Calculated properties

* clean Mo(110) surface versus an a-SiO2 surface with 4.1 OH groups per nm², initial uptake of (ethylcyclopentadienyl)(pyrrolyl)ruthenium with no inhibitor, at 10 Pa precursor: transition-state theory on optB88-vdW//r²SCAN+rVV10 (no better than guessing on published processes) (remark: r2SCAN+rVV10 missed its lab check on sticking probabilities; first steps on ideal surfaces, not a film's selectivity; one patch of a glass that a learned potential made; the limits are for a further step that takes 1 s or no time; the slab has a lower form; this approach missed its lab check on selectivity; uptake on Mo(110) may be too high; uptake on SiO2 is rough) lower limit of log10 of the uptake rate on Mo(110) over that on SiO2 (250 °C) 0.0, upper limit of log10 of the uptake rate on Mo(110) over that on SiO2 (250 °C) 2.4